Formula & Space group & System & Theory & γ_surf [J m-2] \\
\hline
famatinite Cu3SbS4 & I-42m & (102) surface & r2SCAN+rVV10 & 0.5 \\
Hf2InN & P63/mmc & (10-12) surface & r2SCAN & 1.7 \\
Ti6ON2 & Pnnm & (013) surface & r2SCAN+rVV10 & 2.7 \\
Sr2RuNbO6 & I4/m & (100) surface & r2SCAN & 1.4 \\